## monoclinic HfZr3Se12 (No. 8), -1.5% uniaxial strain parallel to [010]
r²SCAN+D3(BJ) results
electron effective mass m*: 0.42 mₑ

## tetragonal V5Mn4Cu (No. 123), at the lattice parameters of Ti5Mn4Cu
SOGGA results
near-Fermi-level density of states (DOS, window half-width ≈ 0.2 eV): 0.675 states/eV per atom

## Ti5N4 (R-3m), on the lattice of Hf5N4
DFT (r2SCAN) results
mean nearest-neighbour (NN) spacing: 2.168 angstrom
average first-shell bond length around the Ti site: 2.200 angstrom

## tetragonal Mn3Co4Ga (No. 123)
v2-sregTM results
near-Fermi-level density of states (DOS, window half-width ≈ 0.4 eV): 0.621 states/eV per atom
spin polarisation of the electronic states near the Fermi level: 74.11 %
largest local spin magnetic moment μ_spin: 2.877 μB

## orthorhombic MgZn4Se4Te (No. 44), -3.6% isotropic strain within the (001) plane
PET-MAD-S 1.6+D3(BJ) (machine-learned potential) results
average volume per atom: 23.3 Å³/atom

## 2H-SrNiO3, +1.5% uniaxial strain parallel to [1-100]
hybrid DFT (HSE06) results
mean transverse strain ε_trans: -0.283 %

## rhombohedral Y3IrO (No. 167)
DFT (PBEsol) results
average volume per atom: 19.5 Å³/atom

## SrAg3Al2 (P6/mmm)
DFT (PBEsol) results
c33: 135.5 GPa
c44: 40.84 GPa
Hill-averaged Poisson ratio: 0.324
longitudinal wave speed c_L in a polycrystal: 4.289 km/s
v_t (polycrystal): 2.189 km/s
Debye temperature Θ_D from the average sound velocity: 268.5 K